rhombohedral LaAlO<sub>3</sub> (11-20) on polar orthorhombic ZrO<sub>2</sub> (110) by r2SCAN+rVV10 => interfacial work of separation 2.80 J m⁻², minimum interfacial distance 1.85 angstrom, interface dipole Δ 1.33 eV
I41/amd Sn(101) on Fm-3m HfB12(111), fit 2 by r2SCAN+rVV10 => minimum interfacial distance 2.31 angstrom, contact potential difference -1.70 eV
VN (100) on YSF (10-10) by r2SCAN+rVV10 => minimum interfacial distance 2.05 angstrom, interface dipole Δ 0.120 eV
ordered Mg<sub>0.25</sub>Zn<sub>0.75</sub>Se (space group I-42m) by HSE06 with spin-orbit coupling where it matters, over all directions => effective mass of electrons 0.16 m_0